Simulation summary

Calculations on the reaction Al-O + HF → Al-F + H-O of one molecule with one Al-O bond in Al2SiO5 (amorphous) (at the saddle point of the reaction at a single typical 1.75 Å bond, target Al 4-fold coordinated by O, leaving O 3-fold by Al at 93° and 146° to the bond) with r2SCAN+rVV10 (remark: a learned potential made the glass; other bonds change too; a higher saddle may lie on the way) yield a distance from the attacked Al to the leaving O of 1.98 Å, a distance from the attacked Al to the molecule's F of 1.92 Å, a distance from the molecule's F to the transferred H of 1.09 Å and a distance from the leaving O to the transferred H of 1.26 Å.
Calculations on the reaction Al-O + NH3 → Al-NH2 + H-O of one molecule with one Al-O bond in amorphous Zr2Al2O7 (at one 1.85 Å bond picked for a low transition state, with the attacked Al bonded to 5 O, and the leaving O to 1 Al and 3 Zr at angles of 91°, 101° and 110° to the bond, with the molecule beside it, before it reacts) with r2SCAN+rVV10 (remark: a learned potential made the glass) yield a distance from the attacked Al to the leaving O of 1.87 Å, a distance from the attacked Al to the molecule's N of 2.08 Å, a distance from the molecule's N to the transferred H of 1.03 Å and a distance from the leaving O to the transferred H of 2.36 Å.
With r2SCAN+rVV10, we obtain for the reaction Al-O + NH3 → Al-NH2 + H-O of one molecule with one Al-O bond in amorphous Al2O3 (at one 1.83 Å bond picked for a low transition state, with the attacked Al bonded to 5 O, and the leaving O to 3 Al at angles of 118° and 148° to the bond, in the product) (remark: a learned potential made the glass; other bonds change too) a distance from the attacked Al to the leaving O of 2.82 Å, a distance from the attacked Al to the molecule's N of 1.90 Å, a distance from the molecule's N to the transferred H of 2.50 Å and a distance from the leaving O to the transferred H of 0.97 Å.
Calculations on the reaction Al-O + H2O → Al-OH + H-O of one molecule with one Al-O bond in amorphous MgAl2O4 (at one 1.78 Å bond picked as typical, with the attacked Al bonded to 4 O, and the leaving O to 3 Al at angles of 112° and 117° to the bond, with the molecule beside it, before it reacts) with r2SCAN+rVV10 (remark: a learned potential made the glass; other bonds change too) yield a distance from the attacked Al to the leaving O of 1.77 Å, a distance from the attacked Al to the molecule's O of 2.86 Å, a distance from the molecule's O to the transferred H of 0.98 Å and a distance from the leaving O to the transferred H of 2.99 Å.
With r2SCAN+rVV10, we obtain for the reaction Al-O + NH3 → Al-NH2 + H-O of one molecule with one Al-O bond in HfAl2O5 (amorphous) (in the pre-reaction complex at one representative 1.85 Å Al–O bond, attacked Al coordinated by 5 O, leaving O by 3 Al at 100° and 131° to that bond) (remark: a learned potential made the glass; other bonds change too) a distance from the attacked Al to the leaving O of 1.87 Å, a distance from the attacked Al to the molecule's N of 3.26 Å, a distance from the molecule's N to the transferred H of 1.03 Å and a distance from the leaving O to the transferred H of 2.32 Å.